1. Ni(111) on Zr-terminated CaZrO3(010) (orthorhombic perovskite type): r²SCAN+rVV10 with HSE06 band edges electron barrier 2.42 eV
2. NbPd3(112) [I4/mmm] on Sb2Te3(0001) [R-3m]: r²SCAN+rVV10 (remark: this method failed a lab check: work of separation) work of separation 1.43 J/m²